r²SCAN gives CoGa2S4 (space group I-42m) a Co root mean square displacement (1D RMSD) at 0 K of 0.046 Å, a Ga root mean square displacement (1D RMSD) at 0 K of 0.043 Å and a S root mean square displacement (1D RMSD) at 0 K of 0.051 Å.
r²SCAN gives Cu2CaSi2 (space group I4/mmm) a Ca root mean square displacement (1D RMSD) at 0 K of 0.048 Å, a Cu root mean square displacement (1D RMSD) at 0 K of 0.045 Å and a Si root mean square displacement (1D RMSD) at 0 K of 0.049 Å.
r²SCAN gives PtFeTi2Sb2 (space group I-42d) a Ti root mean square displacement (1D RMSD) at 0 K of 0.041 Å, a Fe root mean square displacement (1D RMSD) at 0 K of 0.038 Å, a Pt root mean square displacement (1D RMSD) at 0 K of 0.028 Å and a Sb root mean square displacement (1D RMSD) at 0 K of 0.032 Å.
r²SCAN+U gives TaFeNi2O6 (space group R3) a Ni root mean square displacement (1D RMSD) at 0 K of 0.039 Å, a Fe root mean square displacement (1D RMSD) at 0 K of 0.038 Å, a Ta root mean square displacement (1D RMSD) at 0 K of 0.027 Å and an O root mean square displacement (1D RMSD) at 0 K of 0.053 Å.
r²SCAN predicts that Ga2AuCuO4 (space group P-6m2) has a Cu root mean square displacement (1D RMSD) at 0 K of 0.047 Å, an Au root mean square displacement (1D RMSD) at 0 K of 0.031 Å, a Ga root mean square displacement (1D RMSD) at 0 K of 0.036 Å and an O root mean square displacement (1D RMSD) at 0 K of 0.050 Å.
r²SCAN+rVV10 gives chalcopyrite CdGeAs2 (space group I-42d) a Cd root mean square displacement (1D RMSD) at 0 K of 0.046 Å, a Ge root mean square displacement (1D RMSD) at 0 K of 0.042 Å and an As root mean square displacement (1D RMSD) at 0 K of 0.043 Å.
r²SCAN gives magnesium monoxide (MgO) (space group P63/mmc) a Mg root mean square displacement (1D RMSD) at 0 K of 0.047 Å and an O root mean square displacement (1D RMSD) at 0 K of 0.051 Å.
r²SCAN+rVV10 gives ErAgTe2 (space group P-421m) an Ag root mean square displacement (1D RMSD) at 0 K of 0.052 Å, an Er root mean square displacement (1D RMSD) at 0 K of 0.037 Å and a Te root mean square displacement (1D RMSD) at 0 K of 0.040 Å.
r²SCAN+U gives SrMn(SeO4)2 (space group R-3) a Sr root mean square displacement (1D RMSD) at 0 K of 0.051 Å, a Mn root mean square displacement (1D RMSD) at 0 K of 0.047 Å, a Se root mean square displacement (1D RMSD) at 0 K of 0.038 Å and an O root mean square displacement (1D RMSD) at 0 K of 0.065 Å.
r²SCAN gives diniobium trioxide (Nb2O3) (space group C2/c) a Nb root mean square displacement (1D RMSD) at 0 K of 0.030 Å and an O root mean square displacement (1D RMSD) at 0 K of 0.051 Å.
r²SCAN+U predicts that NiMnO3H (space group Cmc21) has a Ni root mean square displacement (1D RMSD) at 0 K of 0.039 Å, a Mn root mean square displacement (1D RMSD) at 0 K of 0.038 Å, an O root mean square displacement (1D RMSD) at 0 K of 0.054 Å and a H root mean square displacement (1D RMSD) at 0 K of 0.117 Å.
r²SCAN predicts that wolframite-type scandium orthotantalate (space group P2/c) has a Sc root mean square displacement (1D RMSD) at 0 K of 0.041 Å, a Ta root mean square displacement (1D RMSD) at 0 K of 0.027 Å and an O root mean square displacement (1D RMSD) at 0 K of 0.054 Å.
r²SCAN predicts that SC16 GaAs (space group Pa-3) has a Ga root mean square displacement (1D RMSD) at 0 K of 0.044 Å and an As root mean square displacement (1D RMSD) at 0 K of 0.040 Å.
r²SCAN gives NbScSi2O8 (space group I-4m2) a Sc root mean square displacement (1D RMSD) at 0 K of 0.039 Å, a Nb root mean square displacement (1D RMSD) at 0 K of 0.029 Å, a Si root mean square displacement (1D RMSD) at 0 K of 0.038 Å and an O root mean square displacement (1D RMSD) at 0 K of 0.053 Å.
r²SCAN+rVV10 gives Cs2Rb3KI6 (space group C2/m) a Cs root mean square displacement (1D RMSD) at 0 K of 0.053 Å, a Rb root mean square displacement (1D RMSD) at 0 K of 0.060 Å, a K root mean square displacement (1D RMSD) at 0 K of 0.075 Å and an I root mean square displacement (1D RMSD) at 0 K of 0.055 Å.
r²SCAN gives BaRu(AsO4)2 (space group P-3) a Ba root mean square displacement (1D RMSD) at 0 K of 0.043 Å, a Ru root mean square displacement (1D RMSD) at 0 K of 0.032 Å, an As root mean square displacement (1D RMSD) at 0 K of 0.037 Å and an O root mean square displacement (1D RMSD) at 0 K of 0.064 Å.